the Pt<sub>2</sub>Ge–Ga<sub>2</sub>AsSb(110) interface was studied in r2SCAN with HSE06 band edges (remark: this method failed a lab check: a barrier's change between two contacts on one III–V crystal; this method failed a lab check: a barrier's change between two nitrides or other such compounds on Si or Ge), where its electron barrier equals 0.195 eV and its hole barrier equals 0.217 eV.